amorphous InGaZnO4 of low density (5.24 g/cm³), O atom (bonded to 1 Ga and 2 Zn; 3.02 Å from the defect) at an O vacancy (charge +2; the missing O was bonded to 2 Ga and 1 Zn; nearest metals Ga at 2.3 Å, Ga at 2.8 Å, Zn at 3.4 Å and In at 4.0 Å)
functional: DFT-r2SCAN
remark: such values missed their lab check; a learned potential made the glass
¹⁷O quadrupole coupling C_Q (eQV_zz/h): 4.76 MHz
quadrupole asymmetry parameter η: 0.38